SiH3OCH(CH3)2 adsorbed on Si/Ti-terminated Ti5Si3(0001)
functional: r2SCAN+rVV10//rev-vdW-DF2
remark: the same calculation in rev-vdW-DF2 missed its lab check on binding energies; run without spin, with rev-vdW-DF2's change with spin added; the program warned about an electronic state
harmonic free energy of adsorption at 10 Pa and 200 °C: -1.72 eV
harmonic free energy of adsorption at 10 Pa and 300 °C: -1.42 eV
harmonic free energy of adsorption at 10 Pa and 400 °C: -1.12 eV

ScCp3 adsorbed on Sc/Si-terminated ScSi(010) (axes c < a < b)
functional: r2SCAN+rVV10//rev-vdW-DF2
remark: the same calculation in rev-vdW-DF2 missed its lab check on binding energies; an adsorbate's ring lies on the surface, and has nearly left its metal
harmonic free energy of adsorption at 10 Pa and 200 °C: -0.62 eV
harmonic free energy of adsorption at 10 Pa and 300 °C: -0.33 eV
harmonic free energy of adsorption at 10 Pa and 400 °C: -0.05 eV

CH2CHCCH on Al-terminated Ni2Al3(10-11)
functional: optB88-vdW//rev-vdW-DF2
remark: the same calculation in rev-vdW-DF2 missed its lab check on binding energies
harmonic free energy of adsorption at 10 Pa and 200 °C: -2.19 eV
harmonic free energy of adsorption at 10 Pa and 300 °C: -1.89 eV
harmonic free energy of adsorption at 10 Pa and 400 °C: -1.58 eV

Al(Me-amd)Cl2 surface species on Al/Ir-terminated IrAl(110), Me-amd: N,N'-dimethylacetamidinate
functional: r2SCAN+rVV10//rev-vdW-DF2
remark: the same calculation in rev-vdW-DF2 missed its lab check on binding energies
harmonic free energy of adsorption at 10 Pa and 400 °C: -0.03 eV

Al(C2H5)2Cp adsorbed on Al-terminated NiAl(100)
functional: rev-vdW-DF2
remark: this method missed its lab check on binding energies; an adsorbate's ring lies on the surface, and has nearly left its metal
harmonic free energy of adsorption at 10 Pa and 200 °C: -1.39 eV
harmonic free energy of adsorption at 10 Pa and 300 °C: -1.06 eV
harmonic free energy of adsorption at 10 Pa and 400 °C: -0.73 eV

Ir(C5HF6O2)(CO)2 adsorbed on Ir(100), hfac: hexafluoroacetylacetonate
functional: RPBE//rev-vdW-DF2
remark: the same calculation in rev-vdW-DF2 missed its lab check on binding energies
harmonic free energy of adsorption at 10 Pa and 200 °C: 0.46 eV
harmonic free energy of adsorption at 10 Pa and 300 °C: 0.77 eV
harmonic free energy of adsorption at 10 Pa and 400 °C: 1.07 eV

(CH3)3CNH2 adsorbed on the Hf/N-terminated HfN(100) surface
functional: r2SCAN+rVV10//rev-vdW-DF2
remark: the same calculation in rev-vdW-DF2 missed its lab check on binding energies
harmonic free energy of adsorption at 10 Pa and 200 °C: -0.16 eV
harmonic free energy of adsorption at 10 Pa and 300 °C: 0.10 eV
harmonic free energy of adsorption at 10 Pa and 400 °C: 0.35 eV

I2 adsorbed on Al-terminated D023-ZrAl3(110)
functional: optB88-vdW//rev-vdW-DF2
remark: the same calculation in rev-vdW-DF2 missed its lab check on binding energies; some starts fell apart, so it may be short-lived
harmonic free energy of adsorption at 10 Pa and 200 °C: -0.43 eV
harmonic free energy of adsorption at 10 Pa and 300 °C: -0.20 eV
harmonic free energy of adsorption at 10 Pa and 400 °C: 0.03 eV